Simulation summary

PET-OMat-S (machine-learned potential) run on Ga2NP in P3m1, -2% biaxial strain in the (0001) plane finished: energy relative to the unstrained cell = 8.761 meV/atom, mean in-plane stress, positive in tension = -4.283 GPa